{"compound": "non-crystalline InGaZnO4 formed by cooling at 3 kelvin per picosecond", "system": "O atom (neighbours Ga at 1.82 Å (which has 4 O), Ga at 1.84 Å (4 O), In at 2.23 Å (6 O); 2.35 Å from the defect) at interstitial H (charge -1; as H on metal; nearest metals Ga at 1.6 Å, Zn at 2.0 Å, Ga at 2.7 Å, Ga at 2.8 Å and Zn at 3.0 Å)", "method": "r2SCAN ΔSCF", "remark": "not checked against measurements; a learned potential made the glass; usually not the lowest form at this charge; without the cell's charged background, about 0.2 eV higher per unit of positive charge", "XPS chemical shift ΔE_b of the O 1s level relative to its mean in the defect-free film [eV]": -0.01}
{"compound": "cuprite cuprous oxide", "system": "substitutional Mg impurity at the Cu site, charge +1, atom: O with 3 Cu at 1.85 to 1.87 Å and 1 Mg at 1.94 Å, 1.6 Å from the defect", "method": "r2SCAN ΔSCF", "remark": "such values missed their lab check", "change in oxygen 1s binding energy from its perfect-crystal value [eV]": 0.17, "initial-state contribution to the O 1s core-level shift relative to the perfect crystal [eV]": 0.03, "final-state term of the O 1s CLS (referenced to the defect-free bulk) [eV]": 0.14}
{"compound": "amorphous SiO2 between TaN(001) electrodes with 4.0 more O per nm²", "system": "O atom (bonded to 2 Si at 1.70 Å and 1 Ta at 2.72 Å; 2.6 Å into the amorphous SiO2 from the electrode's outer plane) in a stack", "method": "r2SCAN ΔSCF", "remark": "atoms' shifts narrowly missed their lab check; one small model of the interface; the shift's zero is unsure by a few tenths of an eV", "O 1s core-electron binding energy shift (ΔCEBE), zeroed at the mean for amorphous SiO2 lying 3 to 5.5 Å from the metal [eV]": 0.29}
{"compound": "amorphous In-Ga-Zn-O (In:Ga:Zn = 2:1:3)", "system": "O atom (neighbours Ga at 1.90 Å (which has 5 O), In at 2.06 Å (4 O), In at 2.18 Å (6 O); 2.57 Å from the defect) at interstitial H (charge -1; as H on metal; nearest metals Zn at 1.7 Å, In at 2.0 Å, Zn at 3.0 Å, In at 3.0 Å and Zn at 3.5 Å)", "method": "r2SCAN ΔSCF", "remark": "not checked against measurements; a learned potential made the glass; usually not the lowest form at this charge; without the cell's charged background, about 0.2 eV higher per unit of positive charge", "XPS chemical shift ΔE_b of the O 1s level relative to its mean in the defect-free film [eV]": -0.36}
{"compound": "monoclinic hafnium oxide", "system": "substitutional Sn impurity at the Hf site, charge -2, atom: O with 3 Hf at 2.10 to 2.16 Å and 1 Sn at 2.60 Å, 2.6 Å from the defect", "method": "HSE06 ΔSCF on r2SCAN geometries", "remark": "such values missed their lab check", "O 1s XPS chemical shift vs. the equivalent site in the defect-free crystal [eV]": -1.08, "O 1s binding energy minus its site-averaged value in the defect-free lattice [eV]": -0.82}
{"compound": "α-quartz silica", "system": "As–vacancy complex (As_Si–V_O), charge -1, atom: O with 1 Si at 1.61 Å and 1 As at 1.83 Å, 1.8 Å from the defect", "method": "r2SCAN ΔSCF", "remark": "such values missed their lab check", "change in oxygen 1s binding energy from its perfect-crystal value [eV]": -1.99, "initial-state contribution to the O 1s core-level shift relative to the perfect crystal [eV]": -1.23, "final-state term of the O 1s CLS (referenced to the defect-free bulk) [eV]": -0.76}
{"compound": "clean NiAl(110) surface", "system": "O atom (bonded to C and Si, and to Al of the surface; O-C 1.45 Å, O-Si 1.74 Å, O-surface Al 2.07 Å) of intact adsorbed Si(OEt)4, coverage 1.08 per nm²", "method": "RPBE ΔSCF on r2SCAN+rVV10 geometries", "remark": "not checked against measurements; partly dissociated, with a bond stretched by over 18%", "core-level O 1s binding-energy shift (relative to O bonded to C and Si in gaseous Si(OEt)4, after adding the adsorbate-free surface's work function) [eV]": -0.34}
{"compound": "amorphous In-Zn oxide (In:Zn = 2:1)", "system": "O atom (neighbours Zn at 2.05 Å (which has 4 O), In at 2.10 Å (5 O), In at 2.30 Å (6 O), In at 2.35 Å (6 O); 3.59 Å from the defect) at interstitial H (charge -1; as H on metal; nearest metals Zn at 1.6 Å, Zn at 1.7 Å, In at 3.0 Å, Zn at 3.3 Å and In at 3.4 Å)", "method": "LAK ΔSCF on r2SCAN geometries", "remark": "not checked against measurements; a learned potential made the glass; usually not the lowest form at this charge; without the cell's charged background, about 0.2 eV higher per unit of positive charge", "XPS chemical shift ΔE_b of the O 1s level relative to its mean in the defect-free film [eV]": 0.11}